At the mBJ level, monoclinic LuScC3N6 (No. 8) shows a 50th-percentile optical transition energy of 7.667 eV.